Relaxed structures from a DFT study of these cases:
- an O vacancy with added F near the interface of amorphous ZrO2 on amorphous Al2O3
- an O vacancy near the interface of amorphous ZrO2 on amorphous Al2O3

They can include metastable forms and reference structures, such as a clean host or a free molecule. Learned potentials proposed many of the starting structures, and made any amorphous part.

A periodic cell (Al52FO158Zr40, charge +1), relaxed in r2SCAN:
251
Lattice="11 0 0 0 11 0 0 0 23.5601" pbc="T T T"
Al 3.263 7.09 0.14
O 0.719 4.506 0.155
Zr 0.049 6.558 0.162
Zr 4.63 2.22 0.437
O 7.149 7.304 0.439
Zr 1.133 9.459 0.39
O 9.605 3.085 0.518
O 3.728 5.362 0.547
O 2.33 0.136 0.58
Zr 8.133 1.763 0.794
O 10.143 8.294 1.042
Zr 8.097 8.941 1.049
Zr 4.523 9.941 1.09
O 1.691 7.517 1.274
O 4.401 7.716 1.45
O 8.631 10.937 1.409
O 7.435 5.009 1.603
O 0.862 1.933 1.682
O 6.35 9.786 1.793
Zr 5.34 5.74 1.904
O 4.335 1.04 2.009
O 5.005 3.628 2.002
O 10.239 5.874 2.124
Zr 0.017 3.805 2.17
O 0.793 9.79 2.397
O 6.965 1.585 2.567
O 3.358 9.836 2.739
Zr 2.107 0.576 2.776
O 1.627 4.306 3.089
Zr 10.648 8.035 3.063
O 8.529 8.927 3.112
Zr 2.988 7.9 3.287
Zr 8.294 5.339 3.411
O 3.942 6.104 3.398
O 6.643 6.699 3.377
Zr 7.442 10.769 3.478
Zr 5.202 2.344 3.599
O 9.504 3.606 3.58
O 1.256 7.054 3.928
O 3.326 1.551 4.143
O 9.105 0.745 4.184
O 6.949 3.908 4.21
O 9.391 6.949 4.404
O 0.998 0.738 4.471
O 6.045 9.556 4.465
Zr 2.672 4.967 4.633
O 4.414 3.873 4.698
Zr 7.453 7.94 4.87
Zr 8.375 2.5 5.022
O 10.902 8.957 4.969
O 6.517 1.406 5.123
O 3.442 8.352 5.199
Zr 10.423 10.831 5.512
O 8.455 9.698 5.619
O 1.816 3.378 5.663
O 7.516 5.971 5.697
Zr 2.356 1.401 5.992
Zr 5.826 4.737 5.974
Zr 10.895 7.14 6.067
O 1.585 5.905 6.164
Zr 4.785 9.449 6.166
O 4.167 0.421 6.341
O 10.055 1.98 6.284
O 10.178 5.165 6.292
O 4.144 5.878 6.437
O 7.696 3.453 6.712
O 6.512 8.313 6.669
O 1.316 10.853 6.777
O 4.859 3.245 7.191
Zr 0.724 4.115 7.214
O 1.101 8.087 7.444
Zr 5.782 1.428 7.459
Zr 8.48 5.25 7.535
O 7.805 0.818 7.641
O 9.361 7.335 7.642
Zr 7.827 9.704 7.57
O 9.937 10.459 7.57
Zr 2.877 6.907 7.655
O 1.562 2.319 7.95
O 6.413 5.306 7.963
O 3.76 8.745 7.977
O 5.84 10.367 7.954
Zr 9.573 1.623 8.255
O 9.998 3.753 8.44
Zr 0.748 9.869 8.446
O 1.532 5.454 8.539
O 4.006 1.04 8.973
Zr 5.094 4.226 9.017
O 6.184 2.431 9.236
O 4.081 6.064 9.413
O 0.003 0.74 9.54
O 8.394 9.316 9.497
Zr 4.309 10.059 9.55
O 8.569 5.602 9.568
Zr 2.226 1.773 9.826
O 3.219 3.633 9.797
O 2.185 10.437 9.833
Zr 9.45 7.466 9.902
O 0.06 8.703 10.024
O 8.938 2.187 10.124
O 5.781 8.511 10.153
O 2.29 7.417 10.302
Zr 2.134 5.333 10.47
Zr 9.586 4.083 10.616
O 0.813 3.733 10.665
O 5.788 10.966 10.739
Zr 5.533 1.912 11.117
O 5.582 4.071 11.066
O 10.619 6.088 11.095
Zr 4.472 7.289 11.067
Zr 7.269 9.641 11.184
Zr 10.135 0.876 11.462
Zr 1.557 8.969 11.546
O 3.675 9.132 11.459
O 3.638 1.607 11.556
O 8.436 7.869 11.596
O 1.228 1.449 11.821
O 8.163 0.377 11.922
O 8.233 4.508 12.149
O 3.234 5.909 12.2
O 6.148 6.59 12.207
O 10.134 2.759 12.282
Al 6.504 4.861 12.27
O 10.883 10.08 12.258
Al 0.837 3.197 12.381
Al 10.734 6.342 12.859
Al 2.647 1.242 13.015
O 6.373 2.092 12.962
O 1.124 7.48 13.021
Al 7.529 7.376 13.11
O 0.589 4.824 13.246
O 6.928 9.116 13.163
O 2.061 10.418 13.39
Al 8.032 1.347 13.511
O 2.165 2.97 13.579
O 9.08 6.382 13.709
O 9.74 0.712 13.83
Al 2.73 6.625 13.768
O 4.112 0.659 13.989
O 6.611 4.657 14.03
Al 0.233 10.612 13.983
Al 8.389 4.574 14.102
O 3.562 8.188 14.112
O 8.629 2.841 14.429
Al 3.514 9.977 14.435
Al 5.543 1.531 14.463
O 6.976 0.473 14.734
O 4.36 5.893 14.676
Al 1.461 4.179 14.769
Al 6.835 9.703 14.832
O 0.83 1.166 14.923
O 6.755 7.309 14.904
Al 10.177 2.091 15.037
Al 4.919 7.551 15.147
Al 5.396 4.65 15.286
O 1.953 5.898 15.254
O 10.846 9.659 15.441
O 5.191 2.889 15.537
O 5.168 9.48 15.455
O 10.881 3.758 15.555
O 8.24 9.14 15.754
O 8.463 5.197 15.938
Al 8.238 7.266 16.028
O 2.896 10.489 16.044
O 2.579 3.609 16.193
Al 1.751 0.78 16.331
O 9.56 1.177 16.434
O 10.038 7.017 16.398
Al 9.268 10.373 16.54
Al 10.286 5.159 16.623
Al 0.035 8.439 16.721
O 4.253 7.39 16.845
Al 2.513 6.436 16.936
O 2.255 2.394 17.02
O 5.848 4.984 17.024
O 5.118 0.794 17.245
Al 4.343 10.275 17.171
Al 5.428 2.451 17.291
O 7.211 2.86 17.44
Al 7.617 4.657 17.44
O 1.639 7.958 17.373
O 0.862 5.38 17.538
O 7.385 7.173 17.632
F 0.773 0.426 17.677
Al 8.424 1.629 17.676
O 10.156 9.54 17.849
O 7.922 10.954 17.758
Al 2.031 4.011 17.933
Al 5.636 7.613 17.973
O 9.595 4.432 18.128
O 3.238 5.34 18.212
O 5.54 9.348 18.198
O 3.002 10.212 18.538
O 4.551 3.208 18.627
Al 4.989 4.979 18.674
Al 2.182 8.691 18.897
Al 6.941 10.147 18.937
O 9.069 2.046 19.241
O 7.56 5.083 19.186
O 0.991 3.59 19.272
Al 10.742 10.454 19.3
Al 10.943 5.149 19.356
O 5.386 6.613 19.367
Al 8.009 6.913 19.428
O 9.776 6.786 19.633
O 7.694 8.768 19.719
Al 8.723 3.791 19.752
O 0.695 9.024 19.778
Al 2.675 0.286 19.903
O 0.913 0.564 20.084
O 2.809 1.991 20.2
O 1.109 6.257 20.179
O 3.074 7.929 20.184
O 6.678 0.357 20.267
Al 1.057 2.31 20.453
Al 4.037 3.194 20.463
O 5.349 4.466 20.516
O 9.455 10.798 20.471
Al 0.025 7.607 20.585
Al 8.234 1.253 20.666
O 10.081 4.271 20.796
O 7.72 2.979 20.978
Al 2.697 6.269 20.985
O 3.754 10.553 21.042
Al 5.751 6.075 21.224
O 7.338 6.881 21.183
O 2.955 4.461 21.292
Al 5.349 0.232 21.533
Al 7.312 8.616 21.45
Al 4.025 8.76 21.491
O 5.024 2.183 21.592
O 5.725 9.297 21.733
Al 6.335 3.451 21.866
O 4.335 6.919 21.947
O 0.467 2.46 22.116
Al 9.576 10.642 22.235
O 0.099 8.088 22.286
O 8.485 1.008 22.439
Al 10.312 3.866 22.578
O 6.382 5.059 22.641
O 1.961 6.319 22.642
O 8.479 9.298 22.565
O 9.416 5.519 22.987
Al 2.48 4.506 23.086
O 3.137 8.873 23.106
O 0.08 10.971 23.059
O 5.207 0.324 23.296
O 2.751 2.734 23.418
Al 1.247 1.519 23.516
O 6.569 2.686 23.499
Al 7.746 5.725 23.537

A periodic cell (Al52FO158Zr40, charge -1), relaxed in r2SCAN:
251
Lattice="11 0 0 0 11 0 0 0 23.5601" pbc="T T T"
Al 3.311 7.128 0.026
O 0.726 4.525 0.128
Zr 0.064 6.579 0.105
Zr 4.653 2.273 0.421
Zr 1.151 9.474 0.361
O 9.632 3.098 0.497
O 3.741 5.41 0.537
O 7.111 7.305 0.462
O 2.345 0.159 0.568
Zr 8.175 1.767 0.758
O 10.143 8.293 1.041
Zr 4.517 9.975 1.002
Zr 8.1 8.935 1.056
O 1.695 7.549 1.233
O 4.406 7.769 1.375
O 8.631 10.945 1.445
O 7.477 5.043 1.541
O 0.874 1.941 1.663
O 6.344 9.82 1.738
Zr 5.38 5.797 1.842
O 4.362 1.101 1.991
O 5.049 3.69 1.98
Zr 0.029 3.821 2.143
O 10.261 5.876 2.102
O 0.825 9.791 2.391
O 6.995 1.642 2.553
O 3.39 9.878 2.675
Zr 2.124 0.596 2.76
Zr 10.696 8.022 3.05
O 1.639 4.309 3.081
O 8.529 8.949 3.117
Zr 3.013 7.935 3.203
Zr 8.309 5.357 3.353
O 3.973 6.151 3.357
O 6.676 6.718 3.354
Zr 7.434 10.812 3.404
Zr 5.211 2.408 3.586
O 9.512 3.604 3.552
O 1.318 7.03 3.873
O 3.338 1.581 4.135
O 9.069 0.718 4.247
O 6.971 3.954 4.203
O 9.419 6.953 4.386
O 1.001 0.753 4.458
O 6.103 9.622 4.472
Zr 2.663 5.045 4.607
O 4.415 3.939 4.679
Zr 7.478 7.969 4.87
Zr 8.378 2.523 5.024
O 10.968 8.954 4.951
O 6.491 1.48 5.122
O 3.479 8.443 5.105
Zr 10.445 10.818 5.528
O 1.842 3.432 5.661
O 7.515 6.021 5.724
O 8.562 9.589 5.697
Zr 2.35 1.439 5.978
Zr 5.822 4.79 5.974
Zr 10.872 7.164 6.101
O 1.58 5.954 6.176
Zr 4.781 9.488 6.155
O 10.07 2.008 6.284
O 10.179 5.174 6.295
O 4.153 0.464 6.366
O 4.141 5.94 6.45
O 7.696 3.48 6.707
O 6.498 8.359 6.663
O 1.313 10.879 6.771
O 4.86 3.289 7.186
Zr 0.734 4.138 7.219
Zr 5.79 1.475 7.462
Zr 8.481 5.259 7.549
O 1.1 8.122 7.462
O 7.819 0.846 7.611
Zr 7.825 9.734 7.587
O 9.954 10.498 7.601
Zr 2.864 6.934 7.708
O 9.394 7.316 7.671
O 1.575 2.34 7.946
O 6.413 5.336 7.966
O 3.756 8.786 7.958
O 5.842 10.413 7.96
Zr 9.597 1.641 8.263
O 10.008 3.765 8.454
Zr 0.77 9.906 8.47
O 1.516 5.475 8.556
O 4.05 1.099 9.037
Zr 5.086 4.263 9.024
O 6.21 2.483 9.23
O 4.088 6.1 9.432
O 8.386 9.304 9.491
O 0.037 0.781 9.561
O 8.562 5.607 9.58
Zr 4.321 10.091 9.555
O 3.207 3.679 9.777
O 2.207 10.494 9.818
Zr 2.214 1.823 9.865
Zr 9.464 7.461 9.922
O 0.053 8.744 10.037
O 8.94 2.177 10.126
O 5.771 8.535 10.167
O 2.287 7.449 10.277
Zr 2.111 5.357 10.506
Zr 9.568 4.074 10.646
O 0.841 3.714 10.693
O 5.811 10.987 10.755
Zr 5.511 1.934 11.102
O 5.531 4.083 11.072
O 10.625 6.076 11.099
Zr 4.453 7.324 11.106
Zr 7.28 9.65 11.197
O 3.663 9.178 11.447
Zr 10.169 0.886 11.501
O 3.617 1.68 11.585
O 8.44 7.869 11.598
Zr 1.541 8.993 11.581
O 1.234 1.471 11.874
O 8.208 0.358 11.959
O 8.172 4.462 12.14
O 3.209 5.94 12.205
O 6.14 6.583 12.198
O 10.131 2.788 12.278
Al 6.455 4.847 12.293
O 10.896 10.098 12.297
Al 0.842 3.221 12.45
O 6.387 2.092 12.932
Al 10.737 6.319 12.887
O 1.095 7.513 12.967
Al 2.657 1.266 13.07
Al 7.524 7.356 13.113
O 6.929 9.108 13.149
O 0.628 4.831 13.239
O 2.065 10.442 13.402
Al 8.074 1.367 13.524
O 2.144 2.951 13.691
O 9.053 6.321 13.664
O 9.836 0.776 13.83
Al 2.702 6.644 13.811
O 4.151 0.645 13.949
O 6.53 4.622 14.047
O 3.611 8.187 14.039
Al 8.324 4.554 14.136
Al 0.272 10.624 14.072
Al 5.56 1.535 14.443
Al 3.547 9.966 14.407
O 8.633 2.833 14.453
O 6.999 0.489 14.711
O 4.28 5.885 14.691
Al 6.835 9.727 14.808
Al 1.514 4.218 14.914
O 6.749 7.268 14.868
O 0.87 1.127 15.144
Al 10.219 2.089 15.116
O 1.749 6.048 15.194
Al 4.914 7.536 15.171
Al 5.299 4.636 15.325
O 5.189 9.495 15.407
O 10.802 9.593 15.447
O 5.135 2.859 15.541
O 10.859 3.768 15.545
O 8.189 9.136 15.749
O 8.359 5.152 15.937
Al 8.182 7.267 16.036
O 2.924 10.399 15.993
O 9.947 6.972 16.268
O 9.505 1.136 16.431
O 2.526 4.077 16.406
Al 1.8 0.617 16.552
Al 10.173 5.127 16.612
Al 9.271 10.294 16.582
Al 0.012 8.309 16.706
O 4.431 7.431 16.858
Al 2.18 5.992 17.01
O 5.788 4.931 17.072
Al 4.374 10.193 17.127
O 5.163 0.733 17.243
Al 5.371 2.404 17.29
O 1.625 7.813 17.326
O 7.129 2.811 17.51
Al 7.576 4.613 17.488
F 0.549 0.02 17.598
O 0.577 5.5 17.616
Al 8.397 1.61 17.687
O 7.411 7.15 17.658
O 2.497 1.605 17.803
O 7.955 10.922 17.805
O 10.02 9.303 17.866
Al 2.507 3.39 18.02
Al 5.701 7.651 18.003
O 9.46 4.283 18.055
O 5.585 9.373 18.229
O 3.007 10.074 18.411
O 3.137 5.414 18.503
O 4.357 3.228 18.575
Al 4.883 5.063 18.678
Al 2.184 8.591 18.803
Al 6.962 10.146 18.975
O 9.064 2.009 19.248
O 1.1 3.521 19.163
O 7.567 5.076 19.244
Al 10.756 10.369 19.218
Al 0.071 5.051 19.279
O 5.458 6.646 19.405
Al 2.705 0.476 19.485
Al 7.995 6.889 19.467
Al 8.758 3.775 19.725
O 9.729 6.76 19.67
O 0.71 8.965 19.727
O 7.643 8.736 19.774
O 0.919 0.573 19.915
O 3.065 7.904 20.146
O 1.062 6.21 20.229
O 6.707 0.375 20.29
O 2.787 2.015 20.401
Al 1.019 2.276 20.414
O 9.489 10.745 20.447
O 5.341 4.454 20.457
Al 10.999 7.58 20.543
Al 3.992 3.233 20.555
Al 8.277 1.234 20.672
O 10.172 4.192 20.727
O 3.78 10.621 20.773
Al 2.695 6.251 20.881
O 7.798 2.986 21.019
Al 5.731 6.077 21.202
O 2.976 4.497 21.348
O 7.338 6.868 21.293
Al 3.977 8.849 21.367
Al 5.293 0.274 21.455
Al 7.254 8.616 21.491
O 5.06 2.222 21.58
Al 6.374 3.448 21.836
O 5.676 9.333 21.756
O 4.342 6.952 21.929
O 0.468 2.435 22.108
Al 9.609 10.581 22.195
O 0.063 8.111 22.257
O 8.545 0.973 22.438
Al 10.336 3.86 22.533
O 6.332 5.039 22.634
O 1.97 6.356 22.61
O 8.45 9.298 22.586
O 9.426 5.516 22.928
O 3.118 8.931 23.022
Al 2.488 4.555 23.095
O 0.085 10.959 23.052
O 5.134 0.373 23.228
O 2.766 2.78 23.443
Al 7.739 5.767 23.43
Al 1.28 1.538 23.49
O 6.611 2.674 23.48

A periodic cell (Al52FO158Zr40, charge +1), relaxed in HSE06:
251
Lattice="11 0 0 0 11 0 0 0 23.5601" pbc="T T T"
O 0.722 4.51 0.18
Zr 0.048 6.556 0.181
Al 3.261 7.093 0.16
Zr 4.633 2.197 0.442
O 7.203 7.352 0.367
Zr 1.126 9.462 0.407
O 9.606 3.08 0.534
O 2.312 0.138 0.599
O 3.732 5.367 0.566
Zr 8.132 1.767 0.788
Zr 8.109 8.961 1.039
O 10.144 8.294 1.054
Zr 4.524 9.936 1.112
O 1.687 7.53 1.279
O 8.618 10.952 1.402
O 4.397 7.701 1.482
O 7.403 5.059 1.602
O 0.875 1.95 1.702
O 6.352 9.784 1.784
Zr 5.304 5.711 1.946
O 4.334 1.024 2.014
O 4.99 3.611 2.013
O 10.24 5.872 2.125
Zr 0.021 3.822 2.188
O 0.77 9.807 2.391
O 6.955 1.584 2.551
O 3.33 9.82 2.732
Zr 2.097 0.569 2.777
Zr 10.63 8.063 3.076
O 8.52 8.939 3.106
O 1.594 4.317 3.153
Zr 2.982 7.891 3.299
Zr 8.284 5.353 3.402
O 3.917 6.086 3.418
O 6.637 6.702 3.392
Zr 7.44 10.778 3.466
Zr 5.199 2.326 3.602
O 9.488 3.622 3.57
O 1.235 7.114 3.939
O 3.317 1.541 4.143
O 9.094 0.749 4.169
O 6.956 3.924 4.201
O 9.383 6.954 4.395
O 0.997 0.722 4.475
O 6.058 9.57 4.465
O 4.441 3.852 4.715
Zr 2.704 4.926 4.669
Zr 7.458 7.952 4.861
Zr 8.367 2.504 4.999
O 10.869 8.966 4.981
O 6.524 1.416 5.092
O 3.479 8.351 5.186
Zr 10.399 10.843 5.512
O 8.446 9.716 5.619
O 1.838 3.361 5.703
O 7.52 5.987 5.702
Zr 2.344 1.379 5.983
Zr 5.862 4.721 5.985
Zr 10.925 7.144 6.057
O 1.616 5.906 6.155
Zr 4.799 9.451 6.163
O 4.156 0.415 6.349
O 10.017 1.941 6.277
O 10.225 5.177 6.304
O 4.161 5.849 6.454
O 7.736 3.487 6.672
O 6.525 8.333 6.653
O 1.283 10.861 6.781
O 4.905 3.243 7.204
Zr 0.749 4.122 7.237
O 1.125 8.088 7.431
Zr 5.75 1.41 7.506
Zr 8.514 5.264 7.511
Zr 2.898 6.899 7.642
O 9.4 7.317 7.636
Zr 7.821 9.729 7.56
O 9.916 10.465 7.568
O 7.78 0.83 7.672
O 5.831 10.354 7.949
O 1.559 2.309 7.963
O 6.445 5.283 7.963
O 3.787 8.723 7.968
Zr 9.57 1.621 8.254
O 10.021 3.743 8.425
Zr 0.725 9.866 8.437
O 1.578 5.451 8.531
O 4.013 1.02 8.976
Zr 5.126 4.228 9.022
O 6.169 2.421 9.254
O 4.105 6.052 9.433
O 10.981 0.719 9.534
O 8.598 5.596 9.54
O 8.363 9.28 9.473
Zr 4.308 10.039 9.547
Zr 2.244 1.766 9.816
O 3.246 3.615 9.783
O 2.18 10.423 9.796
Zr 9.444 7.459 9.895
O 0.061 8.688 10.01
O 8.963 2.2 10.116
O 5.761 8.516 10.171
O 2.301 7.394 10.308
Zr 2.186 5.318 10.455
Zr 9.6 4.093 10.608
O 0.834 3.768 10.666
O 5.787 10.962 10.728
Zr 5.522 1.902 11.124
O 5.594 4.054 11.067
O 10.583 6.094 11.098
Zr 4.463 7.292 11.078
Zr 7.267 9.637 11.172
O 3.651 9.128 11.439
Zr 10.143 0.891 11.456
Zr 1.549 8.958 11.527
O 3.636 1.6 11.551
O 8.426 7.874 11.579
O 1.235 1.463 11.791
O 8.177 0.366 11.899
O 8.239 4.51 12.132
O 3.238 5.907 12.201
O 6.145 6.586 12.194
O 10.901 10.095 12.24
O 10.147 2.771 12.257
Al 6.514 4.86 12.26
Al 0.843 3.21 12.371
Al 10.732 6.34 12.852
Al 2.64 1.242 13.008
O 6.37 2.072 12.953
O 1.12 7.483 13.001
Al 7.529 7.374 13.095
O 6.933 9.114 13.146
O 0.59 4.83 13.249
O 2.061 10.426 13.389
Al 8.03 1.334 13.496
O 2.152 2.966 13.576
O 9.075 6.381 13.702
O 9.746 0.72 13.806
Al 2.724 6.626 13.764
O 4.106 0.664 13.986
O 6.616 4.662 14.019
Al 0.233 10.614 13.975
Al 8.393 4.575 14.09
O 3.556 8.191 14.109
O 8.628 2.838 14.405
Al 3.51 9.984 14.439
Al 5.546 1.521 14.463
O 6.976 0.457 14.717
O 4.365 5.898 14.678
Al 1.45 4.179 14.77
Al 6.834 9.684 14.821
O 0.818 1.164 14.922
O 6.754 7.327 14.898
Al 10.168 2.09 15.027
Al 4.911 7.556 15.147
O 1.953 5.9 15.248
Al 5.404 4.654 15.278
O 5.162 9.481 15.444
O 10.84 9.66 15.435
O 5.201 2.893 15.527
O 10.867 3.762 15.55
O 8.238 9.14 15.757
O 8.46 5.199 15.94
Al 8.234 7.268 16.029
O 2.896 10.501 16.048
O 2.559 3.589 16.19
Al 1.743 0.785 16.327
O 9.54 1.176 16.421
O 10.032 7.021 16.398
Al 9.265 10.373 16.541
Al 10.28 5.161 16.628
Al 0.032 8.443 16.718
O 4.253 7.395 16.844
Al 2.509 6.437 16.928
O 2.233 2.41 16.999
O 5.846 4.977 17.021
O 5.113 0.805 17.23
Al 4.343 10.284 17.173
Al 5.426 2.461 17.284
O 7.209 2.864 17.437
Al 7.612 4.66 17.442
O 1.634 7.957 17.378
O 0.857 5.38 17.536
O 7.382 7.171 17.634
F 0.775 0.435 17.676
Al 8.415 1.628 17.674
O 10.164 9.549 17.846
O 7.925 10.953 17.769
Al 2.022 4.018 17.931
Al 5.635 7.614 17.973
O 9.598 4.438 18.137
O 3.234 5.337 18.192
O 5.546 9.352 18.192
O 3.001 10.205 18.544
O 4.544 3.209 18.624
Al 4.978 4.978 18.667
Al 2.176 8.686 18.907
Al 6.945 10.141 18.947
O 9.054 2.051 19.236
O 7.561 5.084 19.184
O 0.999 3.595 19.28
Al 10.743 10.456 19.304
Al 10.94 5.146 19.369
O 5.374 6.608 19.36
Al 8.01 6.912 19.431
O 9.777 6.78 19.653
O 7.695 8.764 19.729
Al 8.72 3.791 19.754
O 0.686 9.021 19.785
Al 2.672 0.283 19.907
O 0.914 0.569 20.085
O 2.811 1.987 20.209
O 1.108 6.251 20.195
O 3.058 7.93 20.204
O 6.675 0.352 20.276
Al 1.063 2.315 20.463
Al 4.034 3.195 20.47
O 5.341 4.464 20.512
O 9.458 10.814 20.47
Al 0.028 7.601 20.602
Al 8.227 1.258 20.662
O 10.08 4.254 20.805
O 7.708 2.978 20.972
Al 2.694 6.27 21.008
O 3.749 10.546 21.044
Al 5.747 6.071 21.216
O 7.33 6.879 21.171
O 2.956 4.462 21.31
Al 5.343 0.218 21.538
Al 7.313 8.608 21.467
Al 4.022 8.757 21.505
O 5.019 2.184 21.603
O 5.723 9.295 21.727
Al 6.332 3.449 21.869
O 4.332 6.915 21.95
O 0.482 2.466 22.132
Al 9.58 10.664 22.232
O 0.104 8.07 22.305
O 8.495 1.031 22.437
Al 10.315 3.866 22.596
O 6.392 5.059 22.627
O 8.483 9.326 22.559
O 1.962 6.313 22.665
O 9.424 5.514 23.002
Al 2.486 4.506 23.102
O 3.151 8.876 23.131
O 0.082 10.966 23.066
O 5.178 0.309 23.299
O 2.766 2.738 23.44
Al 1.248 1.529 23.538
O 6.559 2.678 23.504
Al 7.743 5.744 23.526
